Computed values

DFT (PBEsol) predicts that Al/Nb(110), single adatom at a close-packed step has a distance to the closest Nb atom at the foot of the step of 2.64 Å, a Bader partial charge at the base of the step of -0.02 e and a magnitude of the Hirshfeld spin moment at the step's foot of 0.00 Bohr magnetons.
transition-state theory with Eckart tunneling on r2SCAN-D4//ωB97X-D3(BJ) gives the reaction PtCl2(CO)2(g) + Si2Cl6(g) → Pt(SiCl3)Cl(CO)2(g) + SiCl4(g) (remark: not checked against measurements) a decadic logarithm of the reaction rate constant in cm³ per molecule per second at 100 °C in the high-pressure limit of -43.5, a decadic logarithm of the reaction rate constant in cm³ per molecule per second at 200 °C in the high-pressure limit of -37.7, a decadic logarithm of the reaction rate constant in cm³ per molecule per second at 300 °C in the high-pressure limit of -33.8 and a decadic logarithm of the reaction rate constant in cm³ per molecule per second at 400 °C in the high-pressure limit of -31.1.
hybrid DFT (HSE06) predicts that Ca(Ba) in tetragonal perovskite barium metatitanate (remark: the perfect host is probably unstable at 0 K) has a lowest stable charge state q of 0.00 e.
LAK on r2SCAN geometries gives a Ga atom (bonded to 4 O; 3.42 Å from the defect) at interstitial H (charge -1; as a hydroxyl; nearest metals Ga at 2.4 Å, In at 2.6 Å, Ga at 2.6 Å, Ga at 2.9 Å and In at 3.2 Å) in amorphous InGaO_x (In/Ga = 1/5) (remark: such values missed their lab check; a learned potential made the glass; metals trap two of the electrons, and in HSE06 such forms are almost never as stable as charge +1; includes a lasting rearrangement of the glass) a NQCC C_Q for Ga-71 of -9.8 MHz.
DFT (r2SCAN) predicts that B4Ta3 in Immm, #71 (remark: not checked against measurements) has a λ of 0.367, a λtr along the a axis of 0.360, a λtr along the b axis of 0.383, a c-axis transport electron–phonon coupling constant of 0.380 and a logarithmic mean phonon energy, ω_log of 30.0 meV.
rev-vdW-DF2 predicts that Al(CH3)2F adsorbed on Al-terminated Ni2Al3(10-11) (remark: this method missed its lab check) has a surface binding energy of the adsorbate, Eb (negative if bound) of -1.71 eV and a formation energy referenced to solid Al and gas-phase CH4, HF and H2 of -1.80 eV.
rev-vdW-DF2 predicts that the reaction Hf(NH2)Cp2* + H* → Hf(NH2)(Cp)* + CpH* on Hf/N-terminated HfN(100) (remark: the saddle is only one stage's, and another may be higher; a lower path, on which other bonds change too, may exist; the barrier may be far too high, as the path may not begin at the reactant's lowest pose; DFT didn't follow the whole path) has a stretched Hf-C bond length in the TS geometry (bond breaking) of 2.30 Å, a length of the forming C-H bond in the transition state of 1.49 Å, a transition-state imaginary-mode wavenumber with immobile slab atoms, sign dropped of 843 cm^-1, a net Bader charge on the adsorbate in the activated complex of -0.51 e and a zero-point energy contribution to the forward activation barrier of 0.09 eV.
CCSD(T)//ωB97X-D3(BJ) predicts that the electron-induced dipolar dissociation of gaseous Co(CO)2(NO)(NH3) into Co(CO)2(NH3)⁺ and NO⁻ (remark: not checked against measurements; some of this molecule's thresholds have a large triples correction) has a reaction threshold energy from thermochemistry at 0 K of 8.19 eV.
rev-vdW-DF2 predicts that the reaction SiH* → H* + Si* on Si/Ti-terminated Ti5Si3(0001) (remark: the program warned about an electronic state; the barrier may be too low, as DFT didn't follow the whole path) has a stretched Si-H bond length in the TS geometry (bond breaking) of 2.11 Å, a transition-state imaginary-mode wavenumber with immobile slab atoms, sign dropped of 233 cm^-1, a net Bader charge on the adsorbate in the activated complex of -1.06 e and a zero-point energy contribution to the forward activation barrier of -0.05 eV.
r2SCAN+rVV10 predicts that the etch step (*Si)2(*SiI)SiI + HCl(g) → (*Si)2SiICl + *SiHI (HCl breaking the Si-Si dimer bond) on Si(100)-2×1 with the dangling bond of every dimer atom saturated by one I (computational cell spanning 1.18 nm² in the surface plane) (remark: not checked against measurements; includes the strain of a crowded layer) has a ΔE_ads prior to reaction (< 0 when bound) of -0.22 eV and a reaction energy from separated reactants to product of 1.15 eV.
HSE06 on r2SCAN geometries predicts that an O atom (bonded to 2 Ga and 1 Zn; 3.80 Å from the defect) at interstitial H (charge +1; as a hydroxyl; nearest metals Zn at 2.3 Å, Zn at 2.5 Å, Ga at 2.7 Å, Ga at 3.0 Å and In at 3.0 Å) in non-crystalline InGaZnO4 formed by cooling at 270 kelvin per picosecond (remark: such values missed their lab check; a learned potential made the glass) has a ¹⁷O quadrupolar coupling constant C_Q of 6.14 MHz.
transition-state theory on PBEsol predicts that a single Pt adatom at an A step (with a square microfacet) of Ru(0001) (remark: the same calculation in r2SCAN+rVV10 missed its lab check on barriers; the prefactor is assumed, and may be tenfold off) has a step-edge exchange rate per path for adatom descent at 25 °C of 0.083 s⁻¹, a step-edge exchange rate per path for adatom descent at 100 °C of 41 s⁻¹, a step-edge exchange rate per path for adatom descent at 250 °C of 48000 s⁻¹ and a step-edge exchange rate per path for adatom descent at 400 °C of 2.4e+06 s⁻¹.